gas-phase dissociation ZrF4(OMe2) → ZrF4 + Me2O
functional: PBE0-D3(BJ)//ωB97X-D3(BJ)
remark: not checked against measurements
BDE at 0 K: 0.78 eV

amorphous Ga-Zn oxide (Ga:Zn = 2:1), O atom (neighbours Ga at 1.90 Å (which has 4 O), Ga at 1.90 Å (4 O), Ga at 1.95 Å (3 O); 2.99 Å from the defect) at an O vacancy (charge +1; the missing O was bonded to 2 Ga and 1 Zn; nearest metals Ga at 1.5 Å, Zn at 2.3 Å, Ga at 2.4 Å, Ga at 3.0 Å and Ga at 3.1 Å)
functional: LAK on r2SCAN geometries
remark: a learned potential made the glass; this form is never the stable one in HSE06
s-like net spin within the atom's PAW radius: 0.008 electrons
l = 1 projected spin population in the atom's PAW augmentation sphere: 0.053 electrons

a-Ir65Si35, quenched from the melt
functional: GGA-PBEsol
remark: not fully relaxed; a learned potential made the glass
mass density ρ: 15.9 g/cm^3

bare monoclinic-phase ZrO2 (-111) substrate, surface Zr atom (bonded to 6 O, and to F of the adsorbate; 1.6 Å below the adsorbate-free surface's top heavy atom; one of 3 alike) beside reacted NF3 (split into NO (with O from the slab, with no bond to the surface) and 3 × F (on Zr)), surface coverage 0.75 nm⁻²
functional: r2SCAN on r2SCAN+rVV10 geometries
remark: other products may be lower
initial-state Bader charge of Zr (no core hole): 2.66 e
final-state partial charge on Zr from Bader analysis, including the charge of the core hole: 2.72 e
spread of initial-state Zr 3d5/2 binding-energy shifts over like sites (maximum minus minimum): 0.14 eV

zinc-blende GeSi (F-43m), Ta on Si's site
functional: r²SCAN
remark: the spin is unsure
unpaired electron number in the q = +1 state: 0.0
unpaired electron number in the q = 0 state: 1
unpaired electron number in the q = -1 state: 0.0
local magnetic moment on the Ta atom in charge state 0, within its PAW sphere: 0.39 μB

gas-phase reaction Zn(CH2SiMe3)Cl → ZnCl + CH2SiMe3
functional: a collision-limit estimate on r2SCAN-D4//PBE0-D3(BJ)
remark: not checked against measurements
log₁₀ of the upper-bound high-pressure-limit rate coefficient in s⁻¹ at 200 °C: -13.6
log₁₀ of the upper-bound high-pressure-limit rate coefficient in s⁻¹ at 300 °C: -7.9
log₁₀ of the upper-bound high-pressure-limit rate coefficient in s⁻¹ at 400 °C: -3.8

bare TiN(100), ordered monolayer of the phosphonic acid C10H6F17O3P (R-PO(OH)2 → RPO3H* + ½ H2, R = 1H,1H,2H,2H-perfluorodecyl)
functional: optB88-vdW on rev-vdW-DF2 geometries
remark: this kind of calculation missed its lab check
surface coverage that minimizes the energy per molecule (out of 2.8, 3.2 and 3.74): 3.20 molecules/nm²

zinc-blende ZnS (F-43m), Ge(Zn), most stable geometry for each charge state
functional: DD-r2SCAN
remark: not checked against measurements
(2+/+) thermodynamic transition level above the valence band edge: 1.88 eV
pressure coefficient of ε(+2/+1) − EV: 1 meV/GPa
shift per unit pressure of the (+2/+1) trap depth measured from the conduction band edge, EC − ET: 61 meV/GPa

gas-phase reaction Si(NMe2)3(NEtMe) → Si(NMe2)3 + NEtMe
functional: a collision-limit estimate on ωB97M-V//PBE0-D3(BJ)
remark: not checked against measurements
log₁₀ of the upper-bound high-pressure-limit rate coefficient in s⁻¹ at 200 °C: -25.0
log₁₀ of the upper-bound high-pressure-limit rate coefficient in s⁻¹ at 300 °C: -16.9
log₁₀ of the upper-bound high-pressure-limit rate coefficient in s⁻¹ at 400 °C: -11.3

titanium disilicide (Fddd), free-standing [001] nanowire (d = 1 nm), a < b < c setting, 48 atoms per wire unit cell, composition Ti16Si32
functional: RPBE on rescaled r2SCAN geometries
remark: this method missed its lab check on elements' work functions; partly reconstructed from the ideal cut
workfunction ϕ: 4.04 eV

alpha-Al2O3 (R-3c), N on O's site next to interstitial H, charge +1, spin 1/2, about C1 symmetry, nucleus: Al with 5 O at 1.82 to 2.01 Å and 1 N at 2.18 Å, 2.18 Å from the atom with the most spin
functional: r2SCAN on HSE06 geometries
²⁷Al CQ: 4.40 MHz
Voronoi spin population of the atom: 0.004 electrons

gaseous SiF3Br, name: bromotrifluorosilane
functional: ωB97M-V//ωB97X-D3(BJ)
ΔE_relax (cation, neutral geometry → cation geometry): -0.55 eV

IGZO (P2/m), interstitial N diffusion, with its cations ordered, path: the lowest for long-range travel along one line, charge -1
functional: r²SCAN
remark: a rival form or path lies close; not checked against measurements
pressure derivative of the migration barrier, dE_m/dP: -0.1 Å3
strain derivative of the migration barrier for biaxial strain in the (001) plane (tensile positive): 89 meV/%
strain derivative of the migration barrier for uniaxial stress along [100] (tensile strain positive): 19 meV/%

the reaction SiH4* → SiH3* + H* on Si-terminated Mo5Si3(110)
functional: r2SCAN+rVV10//rev-vdW-DF2
remark: the same calculation in rev-vdW-DF2 missed its lab check; it probably has a faster way to split; only an estimate, as no saddle converged
ETS − EIS, with the adsorbed reactant as initial state: 0.23 eV
transition-state energy relative to the gas-phase reactant: -1.03 eV

In-Ga-Zn oxide (amorphous, 2:2:1 metal atomic ratio), In atom (bonded to 5 O and 1 H; to 5 O without the defect; 1.91 Å from the defect) at interstitial H (charge -1; as H on metal; nearest metals Ga at 1.6 Å, In at 1.9 Å, Ga at 2.7 Å, Zn at 3.1 Å and Ga at 3.2 Å)
functional: HSE06 on r2SCAN geometries
remark: such values missed their lab check, which had only other elements; a learned potential made the glass; usually not the lowest form at this charge
quadrupole coupling constant C_Q of ¹¹⁵In: -171 MHz

P substituting for Si at the coincidence interface of tetragonal MoSi2(110) with Si-terminated 3C-SiC(111), substituting on the most open Si site, one solute atom per 0.71 nm², matched at 4:9 surface cells, rotated by 0.1°, SiC strained by -2% and -2.3%
functional: r²SCAN
remark: not checked against measurements; an idealized interface, with no sites tried inside the SiC
segregation energy relative to a substitutional site in bulk MoSi2 (negative = favorable segregation): -0.30 eV

gas-phase reaction Ta(NMe2)5 + HF → TaF(NMe2)4 + HNMe2
functional: PBE0-D3(BJ)
magnitude of the imaginary vibrational frequency at the first-order saddle point: 173 cm^-1
transition-state F-H bond length (bond being broken): 1.080 angstrom
transition-state Ta-N bond length (bond being broken): 2.212 angstrom
length of the incipient N-H bond at the first-order saddle point: 1.357 angstrom
length of the incipient Ta-F bond at the first-order saddle point: 2.923 angstrom

carbon (Fd-3m), C(i)-C(i), charge +1, C2h symmetry, local vibrational mode: the 2nd highest of 5 found about its light atoms, shared by the defect's C and C
functional: r²SCAN
remark: the defect has a further local mode, which wasn't calculated
change in harmonic wavenumber when both of the defect's carbon-12 atoms are replaced by carbon-13: -42.5 cm^-1

HfF4 (100), reaction Hf(NH3)2* + 4 F* → Hf vacancy + HfF4(NH3)2(g) at a top Hf atom (originally bonded to 6 F), A = 1.52 nm² per surface cell
functional: rev-vdW-DF2//r2SCAN+rVV10
remark: not checked against measurements
etch product desorption energy: 3.46 eV

amorphous In-Ga-Zn oxide (In:Ga:Zn = 1:1:2), O atom (bonded to 1 In and 3 Zn; 2.85 Å from the defect) at an O vacancy holding one H (charge +1; as H on metal; the missing O was bonded to 2 Ga and 1 Zn; nearest metals Ga at 1.7 Å, Ga at 1.9 Å, Zn at 2.0 Å, In at 3.2 Å and Zn at 3.4 Å)
functional: HSE06 on r2SCAN geometries
remark: such values missed their lab check; a learned potential made the glass; the sign means little, as η is near 1
¹⁷O C_Q: -1.84 MHz

bare Ru(0001), reaction [C2H5S]* + Ru(EtCp)2 → EtCp* + [C2H5S]Ru(EtCp) (Ru(EtCp)2 = bis(ethylcyclopentadienyl)ruthenium) at a full inhibitor layer of ethanethiol (bound by EtSH → C2H5S* + ½ H2; 6.3 per nm²), less one molecule per cell,, 1.57 nm² cell, gas at 10 Pa
functional: transition-state theory on optB88-vdW//r2SCAN+rVV10
remark: not checked against measurements; from a constrained structure, not a true saddle; with estimated vibrations
lg(k/s⁻¹) for the reaction starting from the adsorbed state, 250 °C: -34.2

Al3Sc (Pm-3m), interstitial N, most stable site, N next to 4 Al and 2 Sc, N taken from N2 gas
functional: r²SCAN
remark: not checked against measurements
E_sol (no ZPE): -0.65 eV
dissolution energy including zero-point vibrational energy: -0.64 eV

hydroxyl-covered monoclinic HfO2(-111) with OH densities of 2.3 nm⁻² (terminal) and 2.3 nm⁻² (bridging), C atom (in C6H15HfN2; bonded to H, N, C and Hf) of the adsorbed product of the step O-Hf(NEtMe)3* → O-Hf(NEtMe)(NMeCHMe)* + HNEtMe (earlier: Hf(NEtMe)4 binds at O-H and loses NEtMe as HNEtMe), surface coverage 0.76 nm⁻²
functional: r2SCAN on r2SCAN+rVV10 geometries
remark: the product may have lower forms
initial-state Bader charge of C (no core hole): -0.14 e
final-state partial charge on C from Bader analysis, including the charge of the core hole: -0.86 e
screening electrons gained by the adsorbate with the core hole (Bader count, which overstates charge transfer): 0.23

antipolar orthorhombic (Pbca) ZrO2 with Y on 6.25% of the cation sites, Ce on 3.12% of the cation sites and compensating vacancies on 1.56% of the O sites, stress-free, one quasi-random Zr29Y2CeO63 cell
functional: r2SCAN+rVV10
smallest pseudocubic lattice constant: 5.070 angstrom
middle pseudocubic lattice parameter: 5.131 angstrom
longest pseudocubic lattice parameter: 5.277 angstrom

near-interface N dangling bond back-bonded to three Ga atoms in Al2O3/GaN(0001), 1.1 Å into the GaN from interface 2, the N face, (000-1), of GaN against Al2O3, total charge 0, reaction: N-H + H′2 → N-H′ + HH′
functional: HISS
remark: one path at one site in one model; not checked against measurements
activation energy of the forward reaction: 2.08 eV
reverse energy barrier: 2.08 eV
reaction energy, ΔE: 0.00 eV

N at the coincidence interface of Mo(110) with O-terminated α-quartz SiO2(0001), one solute atom per 1.19 nm², matched at 17:6 surface cells, rotated by 4.7°, SiO2 strained by -0.9% and -4.3%
functional: r²SCAN
remark: this method missed its lab check; an idealized interface, with no sites tried inside the SiO2; the partner has distorted; the conductor would break within itself first; the fracture surfaces are metastable; the bare oxygen-rich face may have a lower form
change in ideal work of separation per segregant atom, Rice-Wang thermodynamic model, segregant on the Mo fracture surface (negative if embrittling): -1.35 eV
change in work of separation per area for cleavage that leaves the solute on molybdenum: -0.18 J/m^2

AlH2⁺ + SiH3O + 2e⁻ channel in electron ionization of gas-phase AlH2(OSiH3)
functional: ωB97M-V//ωB97X-D3(BJ)
remark: not checked against measurements
0 K thermochemical limit for the reaction: 12.81 eV

isolated neutral Cu–Bi diatomic system, lowest-energy state found, with respect to the isolated atoms
functional: scalar-relativistic ωB97M-V
remark: not checked against measurements; lacks spin-orbit coupling, which matters here
interaction energy at a separation of 1.1 Å: 126.7 eV
interaction energy at a separation of 1.2 Å: 79.72 eV
interaction energy at a separation of 1.3 Å: 50.59 eV
interaction energy at a separation of 1.4 Å: 31.97 eV
interaction energy at a separation of 1.5 Å: 19.89 eV
interaction energy at a separation of 1.6 Å: 12.05 eV

electron-impact ion-pair formation from gas-phase SiHClBr2 giving SiHBr2⁺ and Cl⁻
functional: PBE0-D3(BJ)//ωB97X-D3(BJ)
remark: not checked against measurements
0 K thermochemical limit for the reaction: 8.70 eV

amorphous In-Ga-Zn oxide (In:Ga:Zn = 5:1:6), In atom (neighbours O at 2.09, 2.12, 2.12, 2.15 and 2.24 Å; nearest metal Zn at 2.95 Å; 2.34 Å from the defect) at an O vacancy (charge +2; the missing O was bonded to 2 In and 2 Zn; nearest metals Zn at 1.9 Å, In at 2.2 Å, In at 2.3 Å, Zn at 2.6 Å and Ga at 3.2 Å)
functional: HSE06 on r2SCAN geometries
remark: such values missed their lab check, which had only other elements; a learned potential made the glass; the sign means little, as η is near 1
quadrupole coupling constant C_Q of ¹¹⁵In: -184 MHz
electric-field-gradient (EFG) asymmetry η: 0.94

amorphous HfO2 sandwiched between TiN(001) electrodes with 5.2 additional O atoms/nm², model's only O atom bonded to five Hf in the amorphous HfO2 in a stack
functional: PBEsol on r2SCAN geometries
remark: atoms' shifts narrowly missed their lab check; one small model of the interface; the stack has a lower, rebuilt form; the shift's zero is unsure by a few tenths of an eV
initial-state O 1s binding-energy shift (relative to the mean line 3 to 5.5 Å from the metal in the amorphous HfO2): -0.07 eV

first intermediate in the aqueous cleavage of the Hf-O bond of Hf(OH)3-OHf(OH)3 (a cluster model of HfO2) by oxalic acid, 3 further explicit waters, etchant at 1 mol/L, a path on which the metal first binds the new group; at this point: with the bond whole and a new group other than water on the metal
functional: B3LYP-D4/C-PCM
Hf–O_LG distance (LG: leaving group): 2.176 angstrom